We ran HSE06 on InMn2SmSi2O10 in C2 and found that its enthalpy of formation is -2.50 eV/atom.

When GeSiSe4 in I-4 is calculated with r2SCAN+rVV10, the magnetic moment per atom is 0.00 μB per atom.

We ran HSE06 on Au2CuO4 in Fddd and found that its calculated min. direct gap is 2.64 eV.

When SnSr3OSe4 in Pa-3 is calculated with r²SCAN, the magnetic moment per atom is 0.00 μB per atom.

When AgMn5As2 in Amm2 is calculated with r2SCAN+rVV10, the magnetic moment per atom is 0.00 μB per atom.

When Pt2O3 in Cm is calculated with r²SCAN, the enthalpy of formation is -0.54 eV/atom.

When Be2Sb2O7 in P-1 is calculated with r²SCAN, the ρ is 5.53 g/cm³, the E_hull (compound itself excluded from the hull) is 81 meV per atom and the atomisation energy per atom is 4.86 eV/atom.

When HgRb2P in R-3m is calculated with AFQMC on cohesion (against r2SCAN+rVV10), the ΔE_coh (AFQMC − DFT) is -0.13 eV/atom.